{"compound": "hydroxylated α-Al2O3(0001), with 15.3 bridging OH per nm²", "system": "B atom (bonded to 3 F, and to O of the surface) of intact adsorbed BF3, coverage 0.73 per nm²", "method": "PBEsol ΔSCF on r2SCAN+rVV10 geometries", "remark": "its lab check passed, but had no case like this", "EB(B 1s) (adsorbate-free surface E_vac = 0, calibrated to one experimental line) [eV]": 198.68}